Calculations on the net deposition reaction MoCl₅ (g) + 5⁄4 CH₃OH (g) -> Mo (s) + 5⁄4 CO (g) + 5 HCl (g) with rev-vdW-DF2 (remark: this method missed its lab check, putting depositions too far uphill) yield an electronic energy of reaction of 2.64 eV, a ΔG_rxn (200 °C, each gas at 1 bar) of -0.39 eV, a ΔG_rxn (300 °C, each gas at 1 bar) of -0.91 eV and a ΔG_rxn (400 °C, each gas at 1 bar) of -1.44 eV.

With RPBE//rev-vdW-DF2, we obtain for the reaction 3/4 [AlH(CH3)2]2(g) + 1/2 [RhCl3]2(g) → Rh(s) + 3/2 Al(CH3)Cl2(g) + 3/2 CH4(g) (remark: this method missed its lab check, putting depositions too far uphill) an electronic energy of reaction of -5.43 eV, a ΔG_rxn (200 °C, each gas at 1 bar) of -6.38 eV, a ΔG_rxn (300 °C, each gas at 1 bar) of -6.58 eV and a ΔG_rxn (400 °C, each gas at 1 bar) of -6.78 eV.

With RPBE//rev-vdW-DF2, we obtain for the reaction Ru(acac)3(g) + 15/2 H2(g) → Ru(s) + 6 CO(g) + 9 CH4(g) (acac: acetylacetonate) (remark: this method missed its lab check, putting depositions too far uphill) an electronic energy of reaction of -3.66 eV, a ΔG_rxn (200 °C, each gas at 1 bar) of -8.69 eV, a ΔG_rxn (300 °C, each gas at 1 bar) of -9.81 eV and a ΔG_rxn (400 °C, each gas at 1 bar) of -10.88 eV.

With optB88-vdW//rev-vdW-DF2, we obtain for the reaction Ir(CH2CHCHCH2)Cp(g) + 47/2 N2O(g) → Ir(s) + 9 CO2(g) + 47/2 N2(g) + 11/2 H2O(g) (remark: this method missed its lab check, putting depositions too far uphill) an electronic energy of reaction of -59.11 eV, a ΔG_rxn (200 °C, each gas at 1 bar) of -69.78 eV, a ΔG_rxn (300 °C, each gas at 1 bar) of -71.79 eV and a ΔG_rxn (400 °C, each gas at 1 bar) of -73.85 eV.